Computed values

compound, case, functional, remark, result
6-atom Co cluster on TiN(111) capped by 1 ML O occupying the N sites of the following layer, "most stable structure located, not reacted with the substrate", RPBE, the same calculation in r2SCAN+rVV10 missed its lab check; an idealized termination, "binding energy per atom relative to isolated adatoms (positive = bound) 0.47 eV; reaction energy for cluster(N) → cluster(N−1) + isolated adatom, all adsorbed 0.68 eV; formation energy per atom with respect to bulk metal 1.81 eV; cohesive energy per atom of the adsorbed cluster, including its bonding to the surface, vs. free atoms (positive = bound) 2.55 eV; splitting energy into 4-atom + 2-atom adsorbed clusters 1.84 eV"
a 6-atom Au cluster on Al(111), "lowest form found, unreacted with the surface", r2SCAN+rVV10, "this method missed its lab check; a larger cell may hold a lower, longer shape", "binding energy per atom relative to isolated adatoms (positive = bound) 0.19 eV; reaction energy for cluster(N) → cluster(N−1) + isolated adatom, all adsorbed 0.28 eV; formation energy per atom with respect to bulk metal -0.07 eV; cohesive energy per atom of the adsorbed cluster, including its bonding to the surface, vs. free atoms (positive = bound) 3.89 eV; splitting energy into 4-atom + 2-atom adsorbed clusters 0.35 eV; splitting energy into 3-atom + 3-atom adsorbed clusters 0.32 eV"
supported cluster of 4 iridium atoms on bare β-Mo2N(001), "most stable structure located, not reacted with the substrate", GGA-PBEsol, the same calculation in r2SCAN+rVV10 missed its lab check; rests on an intact structure that is metastable against reacting with the surface, "binding energy per atom relative to isolated adatoms (positive = bound) 0.15 eV; reaction energy for cluster(N) → cluster(N−1) + isolated adatom, all adsorbed 0.56 eV; formation energy per atom with respect to bulk metal 1.02 eV; cohesive energy per atom of the adsorbed cluster, including its bonding to the surface, vs. free atoms (positive = bound) 7.36 eV; splitting energy into 2-atom + 2-atom adsorbed clusters 1.92 eV"
Mo4 adsorbed on single-layer 1T-HfS2, "most stable structure located, not reacted with the substrate", HSE06+D3(BJ)//r2SCAN+rVV10, the same calculation in r2SCAN+rVV10 missed its lab check; rests on an intact structure that is metastable against reacting with the surface; the program warned about an electronic state, "binding energy per atom relative to isolated adatoms (positive = bound) 0.16 eV; cohesive energy per atom of the adsorbed cluster, including its bonding to the surface, vs. free atoms (positive = bound) 3.47 eV; splitting energy into 2-atom + 2-atom adsorbed clusters 2.36 eV"
a 4-atom Ir cluster on Cu(111), "lowest form found, unreacted with the surface", RPBE, "the same calculation in r2SCAN+rVV10 missed its lab check; a larger cell may hold a lower, longer shape", "binding energy per atom relative to isolated adatoms (positive = bound) 1.28 eV; reaction energy for cluster(N) → cluster(N−1) + isolated adatom, all adsorbed 2.10 eV; formation energy per atom with respect to bulk metal 1.66 eV; cohesive energy per atom of the adsorbed cluster, including its bonding to the surface, vs. free atoms (positive = bound) 4.87 eV; splitting energy into 2-atom + 2-atom adsorbed clusters 2.37 eV"
Ni_3 on fully CH3-terminated Si(111) (one CH3 on each top Si atom), "most stable structure located, not reacted with the substrate", r2SCAN+rVV10, this method missed its lab check; an atom lies within the surface; the flat form isn't level, "binding energy per atom relative to isolated adatoms (positive = bound) 0.14 eV; formation energy per atom with respect to bulk metal 0.66 eV; cohesive energy per atom of the adsorbed cluster, including its bonding to the surface, vs. free atoms (positive = bound) 4.19 eV"
"a 2-atom Ru cluster on W(110), with half a layer of O in threefold hollows (2×1)", "lowest form found, including any reaction with the surface", RPBE, "the same calculation in r2SCAN+rVV10 missed its lab check; it reacts with the surface, and a lower structure may well be missing", "binding energy per atom relative to isolated adatoms (positive = bound) 0.37 eV; formation energy per atom with respect to bulk metal 1.18 eV; cohesive energy per atom of the adsorbed cluster, including its bonding to the surface, vs. free atoms (positive = bound) 4.80 eV"
"a 2-atom Cu cluster on Mo(110), with half a layer of O in threefold hollows (2×1)", "lowest form found, unreacted with the surface", r2SCAN+rVV10, this method missed its lab check; rests on an intact structure that is metastable against reacting with the surface, "binding energy per atom relative to isolated adatoms (positive = bound) 0.20 eV; reaction energy for cluster(N) → cluster(N−1) + isolated adatom, all adsorbed 0.40 eV; formation energy per atom with respect to bulk metal 0.93 eV; cohesive energy per atom of the adsorbed cluster, including its bonding to the surface, vs. free atoms (positive = bound) 3.21 eV"
Ni_3 cluster adsorbed on Ti(0001), "most stable structure located, not reacted with the substrate", r2SCAN+rVV10, this method missed its lab check; the slab's magnetism may be an artefact, "binding energy per atom relative to isolated adatoms (positive = bound) 0.27 eV; reaction energy for cluster(N) → cluster(N−1) + isolated adatom, all adsorbed 0.45 eV; formation energy per atom with respect to bulk metal 0.09 eV; cohesive energy per atom of the adsorbed cluster, including its bonding to the surface, vs. free atoms (positive = bound) 4.75 eV"
"3-atom Ag cluster on Ru(0001), with a full layer of H in fcc hollows", "most stable structure located, not reacted with the substrate", GGA-PBEsol, the same calculation in r2SCAN+rVV10 missed its lab check, "binding energy per atom relative to isolated adatoms (positive = bound) 0.32 eV; reaction energy for cluster(N) → cluster(N−1) + isolated adatom, all adsorbed 0.70 eV; formation energy per atom with respect to bulk metal 0.80 eV; cohesive energy per atom of the adsorbed cluster, including its bonding to the surface, vs. free atoms (positive = bound) 2.29 eV"
"2-atom Ni cluster on hydroxylated α-Al2O3(0001), with 15.3 bridging OH per nm²", "most stable structure located, not reacted with the substrate", HSE06+D3(BJ)//r2SCAN+rVV10, the same calculation in r2SCAN+rVV10 missed its lab check, "binding energy per atom relative to isolated adatoms (positive = bound) 0.65 eV; reaction energy for cluster(N) → cluster(N−1) + isolated adatom, all adsorbed 1.30 eV; cohesive energy per atom of the adsorbed cluster, including its bonding to the surface, vs. free atoms (positive = bound) 1.67 eV"
Pt6 cluster adsorbed on graphene, "most stable structure located, not reacted with the substrate", GGA-PBEsol, the same calculation in r2SCAN+rVV10 missed its lab check; a cluster changed between flat and heaped in this method; the flat form isn't level, "binding energy per atom relative to isolated adatoms (positive = bound) 1.95 eV; reaction energy for cluster(N) → cluster(N−1) + isolated adatom, all adsorbed 2.98 eV; formation energy per atom with respect to bulk metal 2.35 eV; splitting energy into 4-atom + 2-atom adsorbed clusters 4.26 eV; splitting energy into 3-atom + 3-atom adsorbed clusters 3.60 eV"
Mo6 adsorbed on CH3-terminated α-cristobalite SiO2(101) (4.9 Si-CH3/nm²), "most stable structure located, not reacted with the substrate", GGA-PBEsol, the same calculation in r2SCAN+rVV10 missed its lab check; rests on an intact structure that is metastable against reacting with the surface, "binding energy per atom relative to isolated adatoms (positive = bound) 3.89 eV; reaction energy for cluster(N) → cluster(N−1) + isolated adatom, all adsorbed 5.27 eV; formation energy per atom with respect to bulk metal 3.11 eV; cohesive energy per atom of the adsorbed cluster, including its bonding to the surface, vs. free atoms (positive = bound) 4.01 eV; splitting energy into 4-atom + 2-atom adsorbed clusters 5.60 eV; splitting energy into 3-atom + 3-atom adsorbed clusters 7.63 eV"
In_5 cluster adsorbed on Ta(110), "most stable structure located, not reacted with the substrate", r2SCAN+rVV10, this method missed its lab check, "binding energy per atom relative to isolated adatoms (positive = bound) 0.25 eV; reaction energy for cluster(N) → cluster(N−1) + isolated adatom, all adsorbed 0.37 eV; cohesive energy per atom of the adsorbed cluster, including its bonding to the surface, vs. free atoms (positive = bound) 3.42 eV; splitting energy into 3-atom + 2-atom adsorbed clusters 0.54 eV"
a 5-atom Ag cluster on Pt(111), "lowest form found, unreacted with the surface", GGA-PBEsol, the same calculation in r2SCAN+rVV10 missed its lab check, "binding energy per atom relative to isolated adatoms (positive = bound) 0.18 eV; reaction energy for cluster(N) → cluster(N−1) + isolated adatom, all adsorbed 0.29 eV; formation energy per atom with respect to bulk metal 0.02 eV; cohesive energy per atom of the adsorbed cluster, including its bonding to the surface, vs. free atoms (positive = bound) 3.07 eV; splitting energy into 3-atom + 2-atom adsorbed clusters 0.45 eV"
3-atom manganese nucleus on the surface of monolayer WS2, "most stable structure located, not reacted with the substrate", r2SCAN+rVV10, this method missed its lab check, "binding energy per atom relative to isolated adatoms (positive = bound) 0.75 eV; cohesive energy per atom of the adsorbed cluster, including its bonding to the surface, vs. free atoms (positive = bound) 1.40 eV"
Co_4/TaC(100) (clean surface), "most stable structure located, not reacted with the substrate", RPBE, the same calculation in r2SCAN+rVV10 missed its lab check, "binding energy per atom relative to isolated adatoms (positive = bound) 0.83 eV; reaction energy for cluster(N) → cluster(N−1) + isolated adatom, all adsorbed 1.26 eV; formation energy per atom with respect to bulk metal 0.86 eV; cohesive energy per atom of the adsorbed cluster, including its bonding to the surface, vs. free atoms (positive = bound) 3.49 eV; splitting energy into 2-atom + 2-atom adsorbed clusters 1.00 eV"
"a 3-atom Mg cluster on bare cubic TaN(100), distorted", "lowest form found, unreacted with the surface", r2SCAN+rVV10, "this method missed its lab check; the slab's magnetism may be an artefact; a cluster changed between flat and heaped in this method; a soft, vacancy-free slab, unlike the real crystal", "binding energy per atom relative to isolated adatoms (positive = bound) 0.41 eV; reaction energy for cluster(N) → cluster(N−1) + isolated adatom, all adsorbed 0.65 eV; formation energy per atom with respect to bulk metal 0.08 eV; cohesive energy per atom of the adsorbed cluster, including its bonding to the surface, vs. free atoms (positive = bound) 1.74 eV"
Al_3/NiAl(110) (clean surface), "most stable structure located, not reacted with the substrate", RPBE, the same calculation in r2SCAN+rVV10 missed its lab check, "binding energy per atom relative to isolated adatoms (positive = bound) 0.24 eV; reaction energy for cluster(N) → cluster(N−1) + isolated adatom, all adsorbed 0.37 eV; formation energy per atom with respect to bulk metal 0.13 eV; cohesive energy per atom of the adsorbed cluster, including its bonding to the surface, vs. free atoms (positive = bound) 3.03 eV"
Sn_5/MgO(100) (clean surface), "most stable structure located, not reacted with the substrate", GGA-PBEsol, the same calculation in r2SCAN+rVV10 missed its lab check, "binding energy per atom relative to isolated adatoms (positive = bound) 1.52 eV; reaction energy for cluster(N) → cluster(N−1) + isolated adatom, all adsorbed 1.64 eV; splitting energy into 3-atom + 2-atom adsorbed clusters 2.03 eV"
Cu4 adsorbed on single-layer 1T-PtSe2, "most stable structure located, not reacted with the substrate", GGA-PBEsol, the same calculation in r2SCAN+rVV10 missed its lab check, "binding energy per atom relative to isolated adatoms (positive = bound) 0.41 eV; formation energy per atom with respect to bulk metal 1.51 eV; cohesive energy per atom of the adsorbed cluster, including its bonding to the surface, vs. free atoms (positive = bound) 2.57 eV; splitting energy into 2-atom + 2-atom adsorbed clusters 1.08 eV"
a 3-atom Ta cluster on Ir(111), "lowest form found, unreacted with the surface", GGA-PBEsol, the same calculation in r2SCAN+rVV10 missed its lab check, "binding energy per atom relative to isolated adatoms (positive = bound) -0.35 eV; reaction energy for cluster(N) → cluster(N−1) + isolated adatom, all adsorbed -0.53 eV; formation energy per atom with respect to bulk metal 0.48 eV; cohesive energy per atom of the adsorbed cluster, including its bonding to the surface, vs. free atoms (positive = bound) 8.45 eV"
Co_6 cluster on the bare WC(0001) surface with W as the outermost layer, "most stable structure located, not reacted with the substrate", RPBE, "the same calculation in r2SCAN+rVV10 missed its lab check; a larger cell may hold a lower, longer shape", "binding energy per atom relative to isolated adatoms (positive = bound) 0.21 eV; reaction energy for cluster(N) → cluster(N−1) + isolated adatom, all adsorbed 0.55 eV; formation energy per atom with respect to bulk metal 0.17 eV; cohesive energy per atom of the adsorbed cluster, including its bonding to the surface, vs. free atoms (positive = bound) 4.18 eV; splitting energy into 4-atom + 2-atom adsorbed clusters 1.08 eV; splitting energy into 3-atom + 3-atom adsorbed clusters 0.72 eV"
a 5-atom Rh cluster on Ag(111), "lowest form found, unreacted with the surface", RPBE, the same calculation in r2SCAN+rVV10 missed its lab check, "binding energy per atom relative to isolated adatoms (positive = bound) 1.20 eV; reaction energy for cluster(N) → cluster(N−1) + isolated adatom, all adsorbed 1.52 eV; formation energy per atom with respect to bulk metal 1.53 eV; cohesive energy per atom of the adsorbed cluster, including its bonding to the surface, vs. free atoms (positive = bound) 3.45 eV; splitting energy into 3-atom + 2-atom adsorbed clusters 1.89 eV"
4-atom Bi cluster on the unpassivated (001) surface of β-Mo2N-type tetragonal W2N, "most stable structure located, not reacted with the substrate", GGA-PBEsol, "the same calculation in r2SCAN+rVV10 missed its lab check; the surface is metastable, as it has a lower form", "binding energy per atom relative to isolated adatoms (positive = bound) -0.54 eV; reaction energy for cluster(N) → cluster(N−1) + isolated adatom, all adsorbed -0.47 eV; cohesive energy per atom of the adsorbed cluster, including its bonding to the surface, vs. free atoms (positive = bound) 4.26 eV"
2-atom nickel nucleus on the surface of monolayer WSe2, "most stable structure located, not reacted with the substrate", rev-vdW-DF2, the same calculation in r2SCAN+rVV10 missed its lab check; an atom lies within the surface; the flat form isn't level, "binding energy per atom relative to isolated adatoms (positive = bound) 0.00 eV; reaction energy for cluster(N) → cluster(N−1) + isolated adatom, all adsorbed 0.01 eV; formation energy per atom with respect to bulk metal 2.08 eV"
"Rh_2 cluster on Ge(100)-(2×1) with H on both dimer atoms, one apiece", "most stable structure found, including reactions with the surface", r2SCAN+rVV10, "this method missed its lab check; may include a change of the surface itself; it reacts with the surface, and a lower structure may well be missing", "binding energy per atom relative to isolated adatoms (positive = bound) 0.66 eV; formation energy per atom with respect to bulk metal 1.22 eV; cohesive energy per atom of the adsorbed cluster, including its bonding to the surface, vs. free atoms (positive = bound) 4.56 eV"
a 5-atom Co cluster on bare GaN(10-10), "lowest form found, unreacted with the surface", GGA-PBEsol, the same calculation in r2SCAN+rVV10 missed its lab check; its magnetic state differs between methods, "binding energy per atom relative to isolated adatoms (positive = bound) 1.38 eV; reaction energy for cluster(N) → cluster(N−1) + isolated adatom, all adsorbed 1.79 eV; formation energy per atom with respect to bulk metal 1.61 eV; cohesive energy per atom of the adsorbed cluster, including its bonding to the surface, vs. free atoms (positive = bound) 4.21 eV; splitting energy into 3-atom + 2-atom adsorbed clusters 1.18 eV"
supported Ni_3 cluster on bare m-HfO2(-111), "most stable structure located, not reacted with the substrate", GGA-PBEsol, "the same calculation in r2SCAN+rVV10 missed its lab check; rests on an intact structure that is metastable against reacting with the surface; a cluster changed between flat and heaped in this method; the heaped form may be barely stable, or a saddle", "binding energy per atom relative to isolated adatoms (positive = bound) 1.12 eV; reaction energy for cluster(N) → cluster(N−1) + isolated adatom, all adsorbed 1.61 eV"
2-atom tantalum nucleus on the surface of monolayer MoS2, "most stable structure located, not reacted with the substrate", r2SCAN+rVV10, this method missed its lab check; a much lower form may have been missed; rests on an intact structure that is metastable against reacting with the surface, "binding energy per atom relative to isolated adatoms (positive = bound) 0.75 eV; reaction energy for cluster(N) → cluster(N−1) + isolated adatom, all adsorbed 1.50 eV; formation energy per atom with respect to bulk metal 4.47 eV; cohesive energy per atom of the adsorbed cluster, including its bonding to the surface, vs. free atoms (positive = bound) 3.83 eV"
Ta_4/TiC(100) (clean surface), "most stable structure located, not reacted with the substrate", RPBE, the same calculation in r2SCAN+rVV10 missed its lab check, "binding energy per atom relative to isolated adatoms (positive = bound) 0.96 eV; formation energy per atom with respect to bulk metal 1.50 eV; cohesive energy per atom of the adsorbed cluster, including its bonding to the surface, vs. free atoms (positive = bound) 5.98 eV; splitting energy into 2-atom + 2-atom adsorbed clusters 2.59 eV"
"a 2-atom W cluster on 4H-SiC(0001), with one H on each top Si atom", "lowest form found, including any reaction with the surface", r2SCAN+rVV10, "this method missed its lab check; it reacts with the surface, and a lower structure may well be missing", "binding energy per atom relative to isolated adatoms (positive = bound) 1.50 eV; formation energy per atom with respect to bulk metal 4.03 eV; cohesive energy per atom of the adsorbed cluster, including its bonding to the surface, vs. free atoms (positive = bound) 4.32 eV"